- Ge₅SnSiC₅ (space group Pm): DFT (r2SCAN) (remark: doubtful: the cell and its end members may not have kept one structure) E_mix (ref. Ge₅Si₂C₅ and Ge₅Sn₂C₅, both Pm) 108.2 meV/atom